DFT results

an extra Al atom in amorphous Ta4N, relaxed from the largest voids, mean over sites by r²SCAN (remark: a learned potential made the glass) -> local magnetic moment of Al in the relaxed position 0.0 μ_B, nearest-neighbor distance of Al in the relaxed structure 2.38 angstrom
Ti in P6₃/mmc, No. 194, Al_Ti by r²SCAN -> local magnetic moment on Al 0.0 μ_B, relaxation volume -2.3 Å^3, d_min(Al-Ti) 2.85 angstrom
NbN in P6̄m2, No. 187, Al diffusion via vacancies, on the Nb sublattice, in a pair with one Nb vacancy by r²SCAN -> magnetic moment of Al at the transition state 0.0 μ_B, transition-state relaxation volume -4.0 Å^3, minimum Al-N distance at the transition state 2.09 angstrom, minimum Al-Nb distance at the transition state 2.70 angstrom
TaB₂ in P6/mmm, No. 191, Al diffusing interstitially by r²SCAN -> magnetic moment of Al at the transition state 0.0 μ_B, transition-state relaxation volume 28.4 Å^3, minimum Al-B distance at the transition state 2.13 angstrom, minimum Al-Ta distance at the transition state 2.55 angstrom